{"formula": "rhombohedral palladium tungsten selenide Pd3WSe5", "sg": "R3", "xc": "DFT-r2SCAN", "E_f [eV atom⁻¹]": -0.04}
{"formula": "Mg4RhCu3", "sg": "P4/mmm", "xc": "DFT-r2SCAN", "E_f [eV atom⁻¹]": -0.18}